When the antipolar Pbca phase of Hf<sub>0.5</sub>Zr<sub>0.5</sub>O<sub>2</sub> with 12.5% of the cations replaced by Al, another 6.25% by Ge and 3.12% of the O atoms removed for charge compensation (0 GPa, Hf<sub>13</sub>Zr<sub>13</sub>Al<sub>4</sub>Ge<sub>2</sub>O<sub>62</sub> quasirandom supercell, single configuration) is calculated with r²SCAN+rVV10, the mean q<sub>B</sub>(Al) is 2.60 e, the mean q<sub>B</sub>(Hf) is 2.72 e, the mean q<sub>B</sub>(Zr) is 2.67 e, the mean q<sub>B</sub>(Ge) is 2.53 e and the mean q<sub>B</sub>(O) is -1.38 e.
We ran r²SCAN+rVV10 on wurtzite AlN with Y on 41.7% of the cation sites (stress-free, one quasi-random Al28Y20N48 cell) and found that its mean q<sub>B</sub>(Al) is 2.48 e, its mean q<sub>B</sub>(Y) is 1.96 e and its mean q<sub>B</sub>(N) is -2.26 e.